ZrAlB$_{4}$ [Pmmm], superlattice with a 1 + 1 repeat by r2SCAN → computed band-gap energy 0.00 eV
RbAuSe [Cmcm], on the lattice of CsAuSe by HSE06 → computed band-gap energy 2.57 eV
Ba$_{2}$Cu$_{2}$O$_{3}$ [C2/m] by AK13 → computed band-gap energy 2.80 eV
B$_{6}$AsN$_{5}$ [P31m] by DD-PBE0 → computed band-gap energy 4.92 eV
BaSrSbCl [R3m] by PBEsol → computed band-gap energy 0.82 eV
Ta4Co3 [P6/mmm] by vdW-DF-C09 → computed band-gap energy 0.00 eV
Ca2NiPd [Immm] by WC → computed band-gap energy 0.00 eV
Mg$_{3}$NiO$_{4}$ [Pm$\bar{3}$m], uniaxial ε_[110] = +3%, ε$_{⊥}$ = 0 by DD-RSH-CAM → computed band-gap energy 6.02 eV
Mg$_{3}$ZrAu$_{4}$ [Im$\bar{3}$m] by r2SCAN → computed band-gap energy 0.00 eV
Ir$_{2}$In$_{2}$B [Immm], under 1.5 GPa by WC → computed band-gap energy 0.00 eV
SrMg$_{2}$Bi$_{2}$ [P$\bar{3}$m1] by HSEsol → computed band-gap energy 1.04 eV
Zr$_{2}$InS$_{4}$ [P2/m] by HSE06 → computed band-gap energy 0.00 eV
Pb2GeSe2Te [P3m1] by CAM-B3LYP (remark: doubtful: it relaxed to a cell whose proportions differ from the given one's by over 8%) → computed band-gap energy 3.27 eV
LiTiRuAs [F$\bar{4}$3m] by LDA → computed band-gap energy 0.85 eV
InAlB$_{2}$N$_{4}$ [Pm], uniaxial ε_[001] = -2.25%, ε$_{⊥}$ = 0 by r2SCAN → computed band-gap energy 2.84 eV
LaPdInGa2 [I-4m2] by HSE06 → computed band-gap energy 0.00 eV